DFT results

formula  space group  system  functional  remark  result
AlN  -  Ga–O defect pair (Ga_Al–O_N), charge -1, C1 but nearly Cs symmetry, atom: the defect's O, with 3 Al as neighbours  r²SCAN  -  largest eigenvalue of the on-site force-constant matrix (all other atoms held fixed) 26.1 eV/Å²; middle eigenvalue of the on-site force-constant matrix with all other atoms held fixed 20.2 eV/Å²; self-force constant along the softest principal axis with the rest of the lattice frozen 8.30 eV/Å²
HfO2  No. 29  Y–H defect pair (Y_Hf–H_i), charge -2, C1 symmetry, atom: the defect's H, with 2 Hf, 5 O and 1 Y as neighbours  r²SCAN  -  largest eigenvalue of the on-site force-constant matrix (all other atoms held fixed) 8.21 eV/Å²; middle eigenvalue of the on-site force-constant matrix with all other atoms held fixed 5.49 eV/Å²; self-force constant along the softest principal axis with the rest of the lattice frozen 4.50 eV/Å²; harmonic ZPE(H) − ZPE(D) 68 meV
monoclinic ZrO2  -  C–Ge defect pair (C_O–Ge_Zr), charge -2, at a 4-fold site of O, C1 symmetry, atom: the defect's C, with 1 Ge, 3 Zr and 2 O as neighbours  r²SCAN  -  largest eigenvalue of the on-site force-constant matrix (all other atoms held fixed) 25.8 eV/Å²; middle eigenvalue of the on-site force-constant matrix with all other atoms held fixed 14.4 eV/Å²; self-force constant along the softest principal axis with the rest of the lattice frozen 11.0 eV/Å²
InP  -  N–O defect pair (N_P–O_P), charge -1, C1 but nearly Cs symmetry, atom: the defect's N, with 4 In as neighbours  r²SCAN  -  largest eigenvalue of the on-site force-constant matrix (all other atoms held fixed) 11.4 eV/Å²; middle eigenvalue of the on-site force-constant matrix with all other atoms held fixed 10.5 eV/Å²; self-force constant along the softest principal axis with the rest of the lattice frozen 6.18 eV/Å²
ZnO  -  N–N defect pair (N_O–N_O), charge -1, Cs symmetry, atom: the defect's N with the shorter distance to its nearest Zn, with 4 Zn as neighbours  r²SCAN  -  largest eigenvalue of the on-site force-constant matrix (all other atoms held fixed) 16.8 eV/Å²; middle eigenvalue of the on-site force-constant matrix with all other atoms held fixed 16.2 eV/Å²; self-force constant along the softest principal axis with the rest of the lattice frozen 12.6 eV/Å²
wurtzite GaN  P63mc  Ca on Ga's site next to Si on Ga's site, charge 0, C1 symmetry, atom: the defect's Si, with 4 N as neighbours  r²SCAN  -  largest eigenvalue of the on-site force-constant matrix (all other atoms held fixed) 35.9 eV/Å²; middle eigenvalue of the on-site force-constant matrix with all other atoms held fixed 29.6 eV/Å²; self-force constant along the softest principal axis with the rest of the lattice frozen 27.4 eV/Å²
α-quartz GeO2  -  Al–N defect pair (Al_Ge–N_O), charge +1, C1 symmetry, atom: the defect's N, with 1 O, 1 Ge and 1 Al as neighbours  r²SCAN  -  largest eigenvalue of the on-site force-constant matrix (all other atoms held fixed) 43.4 eV/Å²; middle eigenvalue of the on-site force-constant matrix with all other atoms held fixed 21.4 eV/Å²; self-force constant along the softest principal axis with the rest of the lattice frozen 6.86 eV/Å²
molybdenite (MoS2)  No. 194  vacancy–H defect pair (V_Mo–H_i), 2H polytype, at the measured lattice, charge -3, Cs symmetry, atom: the defect's H, with 1 S as neighbours  r²SCAN  the structure may be metastable in r2SCAN  largest eigenvalue of the on-site force-constant matrix (all other atoms held fixed) 23.6 eV/Å²; middle eigenvalue of the on-site force-constant matrix with all other atoms held fixed 1.68 eV/Å²; self-force constant along the softest principal axis with the rest of the lattice frozen 1.58 eV/Å²; harmonic ZPE(H) − ZPE(D) 69 meV